DFT results

When SbSc4Te4 in C2/m is calculated with r2SCAN+rVV10, the density of states at the Fermi level with spin-orbit coupling is 0.30 per eV per atom.
We ran r2SCAN+U on the (1 0 0) BMg2O5Ti surface in Pbam (top layer half a plane of Mg, then 2 O, O, 2 O, B, Ti, Ti, B, 2 O, O, 2 O, 4 Mg and 2 O, from the bulk band edges) and found that its ionisation energy is 3.68 eV.